Relaxed structures from a DFT study of the gas-phase protolysis TaI5 + (CH3)3CNH2 → Ta((CH3)3CNH)I4 + HI

They can include metastable forms and fragments. Learned potentials proposed many of the starting structures.

A free molecule (4 C, 10 H, 4 I, 1 N and 1 Ta atoms, singlet), relaxed in ωB97X-D3(BJ):
20
pbc="F F F"
Ta 1.031 -1.184 -1.808
C -1.393 -0.403 1.393
H -0.976 -1.056 2.178
H -2.049 0.336 1.879
H -1.999 -1.022 0.714
C -0.277 0.305 0.62
C 0.626 1.119 1.553
H 0.045 1.914 2.046
H 1.448 1.582 0.986
H 1.06 0.479 2.337
C -0.863 1.197 -0.475
H -1.487 1.983 -0.026
H -0.065 1.687 -1.055
H -1.496 0.614 -1.163
N 0.556 -0.73 -0.026
H 0.978 -1.362 0.655
I 3.138 0.492 -1.837
I -1.127 -2.757 -2.145
I 2.614 -3.261 -1.816
I 0.236 0.068 -4.01

The reactants' complex (4 C, 11 H, 5 I, 1 N and 1 Ta atoms, singlet), relaxed in ωB97X-D3(BJ):
22
pbc="F F F"
Ta 0.833 -1.674 1.882
I 1.444 -3.473 3.656
I -1.303 -2.947 0.948
I 2.948 -0.148 2.615
I 2.279 -2.67 -0.137
I -0.759 -0.18 3.428
C 0.157 1.936 -1.215
H 1.179 1.868 -1.623
H 0.149 2.704 -0.424
H -0.507 2.277 -2.023
C -0.315 0.579 -0.673
C -0.267 -0.463 -1.789
H -0.576 -1.454 -1.433
H -0.944 -0.159 -2.6
H 0.749 -0.55 -2.206
C -1.72 0.72 -0.09
H -2.084 -0.227 0.328
H -2.412 1.039 -0.883
H -1.742 1.478 0.709
N 0.649 0.191 0.422
H 0.66 0.955 1.094
H 1.582 0.199 0.014
